With RPBE ΔSCF on r2SCAN+rVV10 geometries, we obtain for a C atom (in C6H6N; bonded to H and 2 C, and to Cu of the surface) of the adsorbed product of the step aniline → NHPh* + H* (aniline dissociates at a bond to H) on bare Cu(111) (coverage 1.14 per nm²) (remark: its lab check passed, but had no case like this; the product may have lower forms) a core-level C 1s binding energy (from the Fermi level, calibrated to one measured line) of 284.25 eV.
With PBEsol on rescaled r2SCAN geometries, we obtain for P trapped at a vacancy of Ti in TiAl (space group P4/mmm) (P next to 7 Ti and 5 Al, one Al atom moved from its own site to a site of Ti) (remark: not checked against measurements; run without spin, though r2SCAN would give the crystal moments) a binding energy of interstitial P to the vacancy (positive if they attract, without zero-point energy) of 3.31 eV and a binding energy of interstitial P to the vacancy (positive if they attract, with zero-point energy from r2SCAN) of 3.36 eV.
With DFT (LDA), we obtain for cation-deficient wurtzite GaN with 4.17% of cation sites vacant to compensate O on 12.5% of anion sites (unstrained single-domain Ga46N42O6 supercell) (remark: not checked against measurements) a piezoelectric constant e33 of 0.83 C/m², a piezoelectric constant e31 of -0.47 C/m², a piezoelectric constant e15 of -0.33 C/m² and a piezoelectric constant e31,f of a clamped film of -0.67 C/m².
Calculations on the reaction O-SiH2(NEt2)* + O → O-SiH(NEt2)* + OH (hydrogen abstraction by a radical; following O-H* + SiH2(NEt2)2 → O-SiH2(NEt2)* + HNEt2; the grafted Si is bonded to one O of the surface) on α-cristobalite SiO2(101) surface with a single-silanol density of 4.9 nm⁻² (1.63 nm² slab cell) with rev-vdW-DF2//r2SCAN+rVV10 (remark: not checked against measurements) yield an adsorption energy before reaction (negative if bound) of -0.20 eV and a reaction energy (from the separated reactants to the separated products) of -0.64 eV.
Calculations on an O atom (bonded to 2 In and 1 Ga; 3.43 Å from the defect) at an O vacancy (charge +2; the missing O was bonded to 3 In and 1 Ga; nearest metals In at 2.2 Å, Ga at 2.2 Å, In at 2.4 Å, In at 2.9 Å and Zn at 3.5 Å) in amorphous InGaZnO4 with LAK on r2SCAN geometries (remark: such values missed their lab check; a learned potential made the glass) yield a quadrupole coupling C_Q of ¹⁷O of 3.80 MHz.
Calculations on the surface reaction cyclo[CCH2CH(O)CHCHCH](ads) → cyclo[CCHCH(O)CHCHCH](ads) + H(ads) on Mo(110) with rev-vdW-DF2 (remark: not checked against measurements) yield a reaction energy (each species adsorbed separately) of -0.27 eV.
Calculations on the elementary step *CHCCHCC → *CCCHCC + *H over Sc/Si-terminated ScSi(010) (lattice parameters ordered c < a < b) with r2SCAN+rVV10//rev-vdW-DF2 (remark: not checked against measurements) yield a reaction energy (each species adsorbed separately) of 0.06 eV.
Calculations on Mo-doped polar orthorhombic (Pca2_1) HfO2 with Mo on 12.5% of the cation sites and compensating vacancies on 6.25% of the cation sites (cell relaxed to zero stress, single Hf26Mo4O64 SQS, lowest-energy polarization inversion path found with no imposed uniformity, 32 f.u.) with HSE06 on r2SCAN+rVV10 geometries (remark: the saddle is unconfirmed) yield a calculated band gap (at the transition state) of 3.64 eV.
Calculations on the gas-phase electron-impact dissociative ionization CClI2 + e⁻ → I⁺ + CClI + 2e⁻ with PBE0-D3(BJ)//ωB97X-D3(BJ) (remark: not checked against measurements) yield a thermochemical threshold energy at 0 K of 12.36 eV.
With ωB97M-V//ωB97X-D3(BJ), we obtain for the process e⁻ + HfO(OH) → HfO + OH⁻ (dissociative attachment, gas phase) (remark: not checked against measurements) a thermochemical threshold energy at 0 K of 2.89 eV.
Calculations on the gas-phase oxidative addition CoCp(CO) + NH3 → CoH(NH2)Cp(CO) with transition-state theory with Eckart tunneling on r2SCAN-D4//ωB97X-D3(BJ) (remark: the same calculation in ωB97M-V missed its lab check on rates; needs a change of spin, so may be far slower; may be far slower at low pressure) yield a log10 of the rate constant in cm³ molecule⁻¹ s⁻¹ (100 °C, singlet path, high-pressure limit) of -21.2, a log10 of the rate constant in cm³ molecule⁻¹ s⁻¹ (200 °C, singlet path, high-pressure limit) of -19.7, a log10 of the rate constant in cm³ molecule⁻¹ s⁻¹ (300 °C, singlet path, high-pressure limit) of -18.7 and a log10 of the rate constant in cm³ molecule⁻¹ s⁻¹ (400 °C, singlet path, high-pressure limit) of -18.0.
With ωB97M-V//ωB97X-D3(BJ), we obtain for the gas-phase dissociative electron attachment e⁻ + AlH2(OEt) → AlH2⁻ + OEt (remark: not checked against measurements; a structure keeps a stray imaginary mode) a thermochemical threshold energy at 0 K of 3.83 eV.
With DFT-HSE06, we obtain for F on N's site next to a vacancy of Ga in wurtzite GaN (space group P63mc) (charge 0, spin 1/2, about C1 symmetry, nucleus: Ga with 4 N at 1.94 to 1.95 Å, 4.74 Å from the atom with the most spin) (remark: rough, as it's sensitive to the k-mesh; the isotropic part lacks core polarization) a principal ⁶⁹Ga hyperfine value (smallest in size) of 4.58 MHz, a principal ⁶⁹Ga hyperfine value (middle in size) of 4.68 MHz and a principal ⁶⁹Ga hyperfine value (largest in size) of 9.80 MHz.
With DFT-r2SCAN, we obtain for interstitial H near the Si(111)/SiO2 interface (d = 5.3 Å from interface 2 into a-SiO2, bonding: 1 O (q = +1), 1 Si (q = -1)) (remark: one site in one model; a metastable level in HSE06; the same calculation in HSE06 missed its lab check) a transition level above valence band of Si (0/-1) of 0.40 eV.
Calculations on the reaction Mo(Cp)* → Mo(cyclo[CCHCHCHCH])* + H* on Si-terminated hexagonal MoSi2(10-11) with harmonic transition-state theory on r2SCAN+rVV10//rev-vdW-DF2 (remark: the same calculation in rev-vdW-DF2 missed its lab check on barriers) yield a log10 of the forward rate constant in s⁻¹ (200 °C) of -3.3, a log10 of the forward rate constant in s⁻¹ (300 °C) of -0.6, a log10 of the forward rate constant in s⁻¹ (400 °C) of 1.3 and a log10 of the backward rate constant in s⁻¹ (300 °C, per site at unit coverages) of -1.8.
Calculations on monoclinic (P21/c) HfO2 with Zr on 75% of the cation sites, with the dopants filling adjacent cation planes in turn, normal to the polar phase's c axis (stress-free, Zr24Hf8O64 cell) with DFT-HSE06 yield a mean static permittivity (at fixed strain) of 18.6, a lowest principal static permittivity (at fixed strain) of 15.7, a middle principal static permittivity (at fixed strain) of 19.2 and a highest principal static permittivity (at fixed strain) of 21.0.
Calculations on the reaction AcOH → OAc* + H* (by O-H scission; AcOH = acetic acid) on amorphous MoO3 with 4.1 OH/nm² (model of the native oxide on Mo) (lateral cell area: 1.46 nm²) with r2SCAN+rVV10 (remark: not checked against measurements; one patch of a glass that a learned potential made) yield a reaction energy (from the separated reactants to the adsorbed products) of -0.59 eV.
With harmonic transition-state theory on rev-vdW-DF2, we obtain for CO2* → CO* + O* on Rh(111) precovered with 6.0 O/nm² (simulation cell of 1.01 nm² in the surface plane) (remark: this method missed its lab check on clean surfaces' barriers; the barrier may be too high, as the path starts above the reactants' lowest state) a log10 of the forward rate constant in s⁻¹ (200 °C) of -2.3, a log10 of the forward rate constant in s⁻¹ (300 °C) of 0.0, a log10 of the forward rate constant in s⁻¹ (400 °C) of 1.7, a log10 of the backward rate constant in s⁻¹ (300 °C, per site at unit coverages) of 0.5 and a log10 of the reaction probability per collision from the gas (300 °C, if the layer doesn't block it) of -12.1.
Calculations on the gas-phase reaction Ti(NEt2)(OMe)3 → Ti(NEt2)(OMe)2 + OMe with a collision-limit estimate on ωB97M-V//PBE0-D3(BJ) (remark: not checked against measurements; unsure, as CCSD(T) disagrees) yield a log10 of an upper bound on the high-pressure rate constant in s⁻¹ (200 °C) of -23.0, a log10 of an upper bound on the high-pressure rate constant in s⁻¹ (300 °C) of -15.6 and a log10 of an upper bound on the high-pressure rate constant in s⁻¹ (400 °C) of -10.4.
Calculations on the gas-phase dissociation SbH2(NMe2) → SbH(NMe2) + H with PBE0-D3(BJ)//ωB97X-D3(BJ) (remark: not checked against measurements) yield a bond dissociation energy at 0 K of 2.53 eV.
Calculations on the O interstitial (O_{i}) in AlRh (space group Pm-3m) (preferred site, O with 2 Al nearest neighbors, H2O as O source and H2 as by-product) with DFT-r2SCAN (remark: not checked against measurements) yield a solution energy (without zero-point energy) of 2.80 eV and a solution energy (with zero-point energy) of 2.57 eV.
With ωB97M-V/C-PCM//B3LYP-D4, we obtain for the aqueous cleavage of the Si-N bond of SiCl(OH)2-NHSiH3 (a cluster model of nitride with leftover Cl) by water (associative pathway in pure water, 3 extra explicit H2O) (remark: this method missed its lab check) a Gibbs energy of the product complex relative to the separated reactants (25 °C) of -19.3 kJ/mol.
Calculations on the elementary step (CH3)2NNH2* + * → CH3N(CH2)NH2* + H* on Ru(0001) with harmonic transition-state theory on RPBE//rev-vdW-DF2 yield a log10 of the forward rate constant in s⁻¹ (200 °C) of 6.5, a log10 of the forward rate constant in s⁻¹ (300 °C) of 7.6, a log10 of the forward rate constant in s⁻¹ (400 °C) of 8.3, a log10 of the backward rate constant in s⁻¹ (300 °C, per site at unit coverages) of 4.3 and a log10 of the reaction probability per collision from the gas (300 °C) of -6.6.
With ωB97M-V/C-PCM//B3LYP-D4, we obtain for the aqueous oxidation of the Si-Si bond of SiH(OSiH3)2-SiH3 (a cluster model of silicon's native oxide) by HO2⁻ (multistep oxidation in 1 M etchant with 3 extra explicit solvent waters) (remark: this method missed its lab check) a Gibbs energy barrier at 25 °C (largest rise from the reactants or any minimum reached first) of 37.7 kJ/mol and a log10 of the Eyring rate per bond in s⁻¹ (25 °C, 1 mol/L of etchant) of 6.2.